dimerized Si(100)-(2×1) with one terminal Si-Cl bond per dimer atom, etch step (*Si)2(*SiCl)SiCl → the surface without it + SiCl2(g) (SiCl2 leaving, with its neighbour's Cl; doped with As; As in place of a subsurface Si, two bonds from the site), in-plane cell area of 1.18 nm² / r2SCAN+rVV10 (remark: the saddle covers only part of the step) / change in the slab's outward dipole per simulation cell on going from the unreacted surface to the saddle point -0.23 e Å / Hirshfeld atomic charge q(Cl) of the reacting atom at the TS -0.14 e
a-Si$_{3}$N$_{4}$ surface model with 4.3 NH$_{2}$ sites and 4.3 NH sites per nm², etch step (*N)3Si(OH) + H2O(g) → (*N)2Si(OH)2 + *NH (H2O breaking the Si-N back bond), cleavage of the 1.79 Å bond of the Si initially coordinated by O at 1.65 Å and N at 1.73, 1.78 and 1.79 Å, cell area 1.16 nm² / r2SCAN+rVV10 (remark: its edge-sharing tetrahedra may be unusually reactive; one patch of a glass that a learned potential made; one site of one small amorphous model; the surface is metastable, as it has a lower form) / Δμ$_{z}$ per cell (surface with adsorbed products − initial surface, z pointing out of the surface) 0.01 e Å
amorphous SiO$_{2}$ surface bearing 1.4 free OH groups per square nanometer, etch step (*O)SiF3 + HF(g) → *OH + SiF4(g) (HF breaking the last Si-O back bond, with a neighbouring group of the surface as the proton's relay; once the site has reacted with 2 HF), Si site with initial Si-F bond lengths of 1.56, 1.57 and 1.58 Å and Si-O of 1.59 Å, cleavage of the 1.59 Å bond, 1.45 nm² surface cell / r2SCAN+rVV10 (remark: one patch of a glass that a learned potential made; one site of one small amorphous model; the saddle covers only a later part of the step; the surface is metastable, as it has a lower form) / change in the slab's outward dipole per simulation cell on going from the unreacted surface to the saddle point -0.06 e Å
Ge(100)-(2×1), with one Br on each dimer atom, etch step Br2(g) → Br (on a further Ge) + Br (on the site's neighbour Ge and the site's own Ge), with the surface's Ge-Ge (the named bond) parted (the first reaction of Br2 near the Ge-Ge back bond of (*Ge)2(*GeBr)GeBr), 1.28 nm² cell / r2SCAN+rVV10 / change in the slab's outward dipole per simulation cell on going from the unreacted surface to the saddle point -0.02 e Å / Δμ$_{z}$ per cell (surface with adsorbed products − initial surface, z pointing out of the surface) 0.05 e Å